Simulation summary

Compound & Space group & Case & Method & Remark & Result \\
\hline
orthorhombic AgCd₂AlS₄ & Aem2, #39 & - & HSEsol & - & calculated VBM–CBM gap 1.9 eV \\
hexagonal Mg₂ZnBN₃ & P6₃/mmc, #194 & - & PET-OMAD-S (machine-learned potential) & - & second-order elastic constant C44 22.60 GPa; Poisson's ratio (Voigt–Reuss–Hill average) 0.346; v_L (polycrystal) 7.138 km/s; polycrystalline shear wave velocity 3.467 km/s; elastic-constant Debye temperature T_D 505.8 K \\
trigonal TiMoReSe₆ & P3m1, #156 & - & r²SCAN+rVV10 & - & calculated VBM–CBM gap 0.0 eV \\
MoCu & R-3m & - & HSE06 & - & DOS within ~0.2 eV of E_F 0.578 states/eV per atom; mean Fermi velocity ⟨v_F⟩ 7.333 10⁵ m/s \\
monoclinic Au₂Cu₃ & C2/m, #12 & - & PET-OMAD-S (machine-learned potential) & - & polycrystalline shear modulus in the Voigt-Reuss-Hill approximation 33.66 GPa; Hill-averaged Young's modulus 94.17 GPa; energy relative to the R3̄m phase -74.94 meV per atom; Poisson's ratio (Voigt–Reuss–Hill average) 0.399; v_L (polycrystal) 3.757 km/s; polycrystalline shear wave velocity 1.542 km/s \\
trigonal Au₂In₂Sb & P3̄m1, #164 & +2% equibiaxial strain in (0001) & r2SCAN & - & calculated VBM–CBM gap 0.0 eV \\
monoclinic HfZrFe₇ & Cm, #8 & - & SCAN+rVV10 & doubtful: it includes the strain energy of another functional's geometry & heat of formation -0.2 eV atom⁻¹ \\
monoclinic Hf₃Si₃N₈ & C2, #5 & +1% equibiaxial strain in (001) & r2SCAN & - & distance from Si to its farthest first-shell neighbor 1.863 Å \\
trigonal Cu₆CAs₂ & P3̄1m, #162 & 10 GPa & HSE06 & - & mean atomic volume 13 Å³ per atom \\
tetragonal Sn₄HgSe₅ & I4/m, #87 & - & PBEsol & - & heat of formation -0.4 eV atom⁻¹ \\
monoclinic RbAsCl₄ & C2, #5 & - & SevenNet-l3i5 (machine-learned potential) & doubtful: it relaxed to a cell whose proportions differ from the given one's by over 8% & lowest q = 0 optical phonon frequency ν_opt (minus sign if imaginary) 31.87 cm⁻¹ \\
V2Pt2Se5Te3 & P3m1 & - & rev-vdW-DF2 & - & mean atomic volume 23 Å³ per atom \\
triclinic As₃SeS₂Cl₃ & P1, #1 & ordered P1 structure with 53% unlike-atom pairs & HSE06+D3(BJ) & doubtful: it includes the strain energy of another functional's geometry & heat of formation -0.4 eV atom⁻¹ \\
LuNdO2 & R-3m & on the lattice of GdNdO2 & PBEsol & - & DOS within ~0.2 eV of E_F 1.496 states/eV per atom; mean Fermi velocity ⟨v_F⟩ 1.086 10⁵ m/s; spin polarization near the Fermi level 80.49 %; largest local magnetic moment (spin contribution) 3.270 μB \\
tetragonal Nb₃P₂ & P4/mbm, #127 & - & HSE06 & - & heat of formation -0.9 eV atom⁻¹ \\
monoclinic LiCu₇O₄ & C2/m, #12 & - & vdW-DF-cx & doubtful: it includes the strain energy of another functional's geometry & heat of formation -0.6 eV atom⁻¹ \\